DFT results

Compound; Space group; Case; Method; Remark; Isotropic ⁶⁷Zn hyperfine coupling a [MHz]; Axial ⁶⁷Zn hyperfine coupling b (A∥ = a + 2b) [MHz]
beta-Ga2O3; -; Ga-site Zn next to Li in an interstitial position, charge +1, spin 1/2, on the Ga site with 4 O at a mean 1.84 Å, about C1 symmetry, nucleus: Zn with 4 O at 1.85 to 2.02 Å and 1 Li at 2.27 Å, part of the defect, 1.92 Å from the atom with the most spin; r2SCAN on HSE06 geometries; the isotropic part lacks core polarization; -14.8; -1.75
wurtzite ZnO; P63mc; Te on O's site, charge +1, spin 1/2, about C1 symmetry, nucleus: Zn with 3 O at 1.94 to 1.95 Å and 1 Te at 2.64 Å, 2.64 Å from the atom with the most spin; r2SCAN on HSE06 geometries; the isotropic part lacks core polarization; -33.2; 6.03
alpha-Al2O3; -; Al-site Y next to Al-site Zn, charge +1, spin 1, about C1 symmetry, nucleus: Zn with 4 O at 1.87 to 2.05 Å, part of the defect, 2.51 Å from the atom with the most spin; DD-PBE0 on HSE06 geometries; the isotropic part lacks core polarization; -11.7; -0.64
AlN; -; Al-site Ge next to Al-site Zn, charge -1, spin 1/2, about C1 symmetry, nucleus: Zn with 4 N at 2.01 to 2.06 Å, part of the defect, 3.24 Å from the atom with the most spin; r2SCAN on HSE06 geometries; "this charge is never the stable one; the isotropic part lacks core polarization"; 0.55; 0.06
rutile SnO2; -; Sn-site Al next to Sn-site Zn, charge -2, spin 1/2, about Cs symmetry, nucleus: Zn with 5 O at 2.04 to 2.10 Å, part of the defect, 2.35 Å from the atom with the most spin; HSE; the isotropic part lacks core polarization; -4.17; -0.16